DFT results

With LAK + Landauer transport, we obtain for Cu substituting for Co at the Σ3 (112)[1-10] symmetric tilt grain boundary in fluorite CoSi2 (0.96 solute atoms per nm²) (remark: the same calculation in r2SCAN missed its lab check on pure metals' clean boundaries; may not be converged) a Δγ<sub>GB</sub> (specific resistance change from the clean GB) of -0.010 fΩ m², an areal resistance of 1.79 fΩ m², a mean electron reflectivity of 59.1 % and a G/A (Landauer) of 0.3298 ×10¹⁵ S/m².
Calculations on the gas-phase ion-pair formation e⁻ + MgH(NEt2) → MgH⁻ + NEt2⁺ (rearranged) + e⁻ with PBE0-D3(BJ)//ωB97X-D3(BJ) (remark: not checked against measurements) yield a thermochemical threshold at 0 K of 7.23 eV.